## Ga₂NTa₃ [P4₁32]
r²SCAN results
Fermi-level density of states g(EF) in the presence of SOC: 0.25 per eV per atom

## Ca₅N₅Pa [C2/m]
r²SCAN results
Fermi-level density of states g(EF) in the presence of SOC: 0.04 per eV per atom

## AgBi₂S₅Sn [Cmc2₁]
r²SCAN+rVV10 results
Fermi-level density of states g(EF) in the presence of SOC: 0.32 per eV per atom

## HfInRh₂ [Fm3̄m]
r²SCAN results
Fermi-level density of states g(EF) in the presence of SOC: 0.75 per eV per atom